First-principles data

## Al₄CuPt₃ (space group R3, rhombohedral)
r2SCAN+SOC results
remark: doubtful
mean density of states in a window of roughly ±0.4 eV centred on EF: 0.216 states/eV per atom

## CuAl₂ (space group Immm, orthorhombic)
DFT (LDA) results
mean density of states in a window of roughly ±0.4 eV centred on EF: 0.340 states/eV per atom

## WSiC₂ (space group P6₃mc, hexagonal), Nb substitutional on W (Nb_W), 1-in-8 replacement
DFT-PBE results
mean density of states in a window of roughly ±0.4 eV centred on EF: 0.393 states/eV per atom

## Li3N-type trisodium nitride
SCAN results
mean density of states in a window of roughly ±0.4 eV centred on EF: 0.113 states/eV per atom

## Al₂Cu₃Ni₃ (space group P-4m2, tetragonal), Au substitutional on Ni (Au_Ni) (site 2 of 3), 1-in-12 replacement
DFT-PBEsol results
mean density of states in a window of roughly ±0.4 eV centred on EF: 0.381 states/eV per atom

## NiCo₃Si₈ (space group Pm-3m, cubic), neutral antisite Ni on the Si sublattice (Ni_Si), 24-atom host supercell
DFT (r2SCAN) results
mean density of states in a window of roughly ±0.4 eV centred on EF: 0.371 states/eV per atom

## SnGe (space group P2₁/m, monoclinic)
DFT-PBE results
mean density of states in a window of roughly ±0.4 eV centred on EF: 0.110 states/eV per atom

## HfTiN2 (space group C2), neutral Hf vacancy (site 3 of 3), 36-atom cell
DFT-PBE results
mean density of states in a window of roughly ±0.4 eV centred on EF: 0.337 states/eV per atom

## Fe₄SrSb₁₂ (space group Im-3, cubic)
AM05 results
remark: doubtful
mean density of states in a window of roughly ±0.4 eV centred on EF: 0.541 states/eV per atom
near-EF spin polarization: -60.05 %

## orthorhombic nickel monosilicide (space group Pnma, orthorhombic), Ge substitutional on Si (Ge_Si), 1-in-16 replacement
DFT-PBE results
mean density of states in a window of roughly ±0.4 eV centred on EF: 0.292 states/eV per atom

## Cu₈Ag₄NiCo₃ (space group P3m1, trigonal)
DFT (LDA) results
mean density of states in a window of roughly ±0.4 eV centred on EF: 0.779 states/eV per atom
near-EF spin polarization: -50.08 %
largest local spin magnetic moment μ_spin: 1.574 Bohr magnetons

## Mg2Pr (space group Fd-3m), neutral Mg-on-Pr antisite, 24-atom cell
DFT (r2SCAN) results
remark: doubtful
mean density of states in a window of roughly ±0.4 eV centred on EF: 1.362 states/eV per atom
near-EF spin polarization: 47.40 %
net spin magnetisation per cell: 18.58 Bohr magnetons

## Pt₂SSe₂Te (space group Pm, monoclinic)
optB88-vdW results
remark: doubtful: it relaxed to a cell whose proportions differ from the given one's by over 8%
mean density of states in a window of roughly ±0.4 eV centred on EF: 0.227 states/eV per atom

## Ti₃Hf₂CN₄ (space group R3m, rhombohedral)
rSCAN results
mean density of states in a window of roughly ±0.4 eV centred on EF: 0.327 states/eV per atom

## Hf3ZrC2N2 (space group Pm), neutral Zr vacancy, 32-atom cell
DFT-PBEsol results
mean density of states in a window of roughly ±0.4 eV centred on EF: 0.176 states/eV per atom

## Zr₃Hf₂CN₄ (space group Cm, monoclinic), neutral vacancy on the N sublattice (V_N) (site 2 of 4), 30-atom host supercell
DFT (r2SCAN) results
mean density of states in a window of roughly ±0.4 eV centred on EF: 0.286 states/eV per atom

## eta2-AlCu (space group C2/m), Sn substituting for Al (next to 6 Al and 6 Cu), 10% Sn
DFT (r2SCAN) results
mean density of states in a window of roughly ±0.4 eV centred on EF: 0.219 states/eV per atom

## Ru₆YLaB₄ (space group P6/mmm, hexagonal)
DFT-PBEsol results
mean density of states in a window of roughly ±0.4 eV centred on EF: 0.718 states/eV per atom

## AlMoB MAB phase (space group Cmcm, orthorhombic)
DFT-PBE results
mean density of states in a window of roughly ±0.4 eV centred on EF: 0.229 states/eV per atom

## face-centered cubic elemental sodium
DFT (LDA) results
mean density of states in a window of roughly ±0.4 eV centred on EF: 0.507 states/eV per atom

## MoW₂Si₆ (space group Immm, orthorhombic), Ge substitutional on Si (Ge_Si) (next to 2 Mo, 5 Si and 3 W), doped with 5.56% germanium
LAK results
mean density of states in a window of roughly ±0.4 eV centred on EF: 0.095 states/eV per atom

## NbWS2Se2 (space group P-6m2), neutral S-on-Se antisite, 24-atom cell
GFN1-xTB (tight binding) results
mean density of states in a window of roughly ±0.4 eV centred on EF: 0.570 states/eV per atom

## TaWS₄ (space group P-6m2, hexagonal), Sb substitutional on S (Sb_S) (next to 3 W), 1-in-16 replacement
PBE+D3(BJ) results
remark: doubtful
mean density of states in a window of roughly ±0.4 eV centred on EF: 0.473 states/eV per atom

## GaIn₃Br₃ (space group Pm-3m, cubic)
LAK results
remark: doubtful
mean density of states in a window of roughly ±0.4 eV centred on EF: 0.234 states/eV per atom

## CuMg₃O₄ (space group Pm-3m, cubic)
vdW-DF-C09 results
mean density of states in a window of roughly ±0.4 eV centred on EF: 0.166 states/eV per atom

## CuCaP (space group P6₃/mmc, hexagonal), Au substitutional on Cu (Au_Cu), 1-in-8 replacement
vdW-DF2 results
remark: doubtful: the average over energy may be far from the value at the Fermi level itself, and can even change the other way
mean density of states in a window of roughly ±0.4 eV centred on EF: 0.180 states/eV per atom

## MoV₄Ta (space group F-43m, cubic), Nb substitutional on vanadium (Nb_V), 1-in-16 replacement
DFT-PBEsol results
remark: doubtful: the average over energy may be far from the value at the Fermi level itself, and can even change the other way
mean density of states in a window of roughly ±0.4 eV centred on EF: 0.683 states/eV per atom

## cubic rhenium(VI) oxide, vanadium substitutional on Re, 1-in-8 replacement
RPBE results
remark: doubtful: the k-mesh, or the interpolation on it, may be too coarse
mean density of states in a window of roughly ±0.4 eV centred on EF: 0.219 states/eV per atom

## Ni2Si (space group Pnma), neutral Ni vacancy (site 1 of 2), 24-atom cell
optB88-vdW results
mean density of states in a window of roughly ±0.4 eV centred on EF: 0.410 states/eV per atom

## NbTa₃C₃ (space group Cm, monoclinic)
DFT-PBE results
mean density of states in a window of roughly ±0.4 eV centred on EF: 0.317 states/eV per atom

## Sc3RuIr2P3 (space group Amm2), As substituting for P (next to 4 Ir, 2 Ru and 3 Sc), 16.7% As
DFT-PBEsol results
mean density of states in a window of roughly ±0.4 eV centred on EF: 0.458 states/eV per atom

## Ti₃C₂Ge (space group P6₃/mmc, hexagonal)
rSCAN results
mean density of states in a window of roughly ±0.4 eV centred on EF: 0.306 states/eV per atom